First-principles data

InGa₅P₃As₃ (Pmm2), neutral phosphorus-on-gallium antisite defect (next to 3 As and 1 P), 24-atom cell, from the pure elements | PBEsol+D3(BJ) (remark: doubtful: it includes the strain energy of another functional's geometry) | E_f: 2.36 eV
In₂AsSb (P1), germanium substitutional on antimony (site 1 of 2), 1 in 8 | r2SCAN+SOC (remark: doubtful: it includes the strain energy of another functional's geometry) | substitution energy: 0.97 eV